Simulation summary

Cs-Li-Pt-In compound CsLi2Pt6In9 (P4/nmm) by r²SCAN -> incompressibility 53 GPa
cobalt scandium sulfide (CoSc5S4) (I4/m) by r²SCAN -> incompressibility 87 GPa
BeSiN2 (Pbam) by HSE -> min[E_CB2(k) − E_CB1(k)] for k near the CBM (HSE06, up to 5 eV) 1.34 eV
Ba2AgAsSe (P63/mmc), neutral silver-site vacancy, Ag-rich by r2SCAN+rVV10 -> E_form 0.50 eV
TbMoSi (Pmmn) by r²SCAN (remark: 4f moments left out; the magnetic order is undecided) -> maximum local moment m_max 0.16 μB, saturation magnetic polarisation J_s 0.10 T, abs((N_↑ − N_↓)/(N_↑ + N_↓)) at E_F 26 %
terbium indium selenide (Tb3InSe6) (Pnnm) by r²SCAN -> incompressibility 73 GPa
barium copper aluminum nitride (BaCuAl3N4) (P-1), (100) face by r²SCAN -> E_vac − E_CBM (semilocal DFT) -0.27 eV, semilocal ionization energy 1.66 eV
barium iridium oxide (Ba3Ir2O7) (I4/mmm) by r²SCAN -> V/N 14.4 Å³ per atom